MACE-MPA-0 (machine-learned potential) predicts that the (0 1 0) orthorhombic Ge4 Nb1 Ti1 surface (#38) (7.4 Å thin film) has an E_surf of 1.6 J/m2. CHGNet 0.3.0 (machine-learned potential) predicts that the (10-10) surface of wurtzite InN (P63mc) (6.1 Å film) has an E_surf of 0.7 J/m2. LDA gives the (11-20) rhombohedral N2 Ti1 Zr1 surface (#166) (4.6 Å thin film) an E_surf of 3.2 J/m2. PBE predicts that the (11-20) hexagonal Hf3 Zr1 surface (#187) (8.0 Å thin film) has an E_surf of 1.8 J/m2. PBEsol predicts that the (1 1 0) L21 Co2FeAl surface (4.0 Å thin film) has an E_surf of 2.6 J/m2. SevenNet-l3i5 (machine-learned potential) gives the (110) surface of LiMg2Pt (Fm-3m) (11.3 Å film) an E_surf of 0.6 J/m2. MACE-MPA-0 (machine-learned potential) gives the (0 1 0) monoclinic S2 Zr1 surface (#14) (12.7 Å thin film) an E_surf of 0.8 J/m2. PET-OMAD-S (machine-learned potential) gives the (0 1 0) orthorhombic Au1 Cu1 In8 surface (#21) (18.3 Å thin film) an E_surf of 0.5 J/m2.